DFT results

r2SCAN+D3(BJ) run on LaSnSbSe6 (P312) finished: calculated E_gap = 0.32 eV
PBE0 run on ordered GaAs0.8Sb0.2 (R3m), at 3 GPa finished: calculated E_gap = 1.32 eV
DFT-LDA run on TiSiC2 (P63mc) finished: calculated E_gap = 0.93 eV
DD-PBE0 run on ordered Zn0.5Hg0.5O (C2/c), -4.5% biaxial strain parallel to (001), zero out-of-plane strain finished: calculated E_gap = 2.54 eV
HSE run on SnGeSi4 (P3m1), under uniaxial strain of +0.8% in the [0001] direction (remark: doubtful) finished: calculated E_gap = 0.24 eV
DD-RSH-CAM run on Cs2SeI4 (I4/mmm), -3% (001) biaxial strain finished: calculated E_gap = 3.39 eV
HSE06+D3 run on NO2 (P-1), at 2 GPa finished: calculated E_gap = 4.07 eV
AM05 run on Co3PtSi8 (Pm-3m) finished: calculated E_gap = 0.00 eV
r2SCAN0 run on AlSeCl7 (P1), at 2 GPa finished: calculated E_gap = 5.04 eV
HSE run on LaHg3Al (I4mm), -0.5% (001) biaxial strain finished: calculated E_gap = 0.00 eV
HSE run on Hg6SeTe5 (P-4m2) finished: calculated E_gap = 0.00 eV
HSEsol run on Co2SnGe2 (P-3m1) finished: calculated E_gap = 0.00 eV